At the DFT (PBE) level, an isolated sheet of In₃Al₃Se₄S₂ shows a mixing energy relative to isostructural In₃Se₂S and Al₃Se₂S sheets of -5.184 meV per atom.
At the SCAN level, a sheet of Al5InSe4S2 (remark: doubtful: it includes the strain energy of another functional's geometry) shows a mixing energy relative to isostructural In₃Se₂S and Al₃Se₂S sheets of 9.331 meV per atom.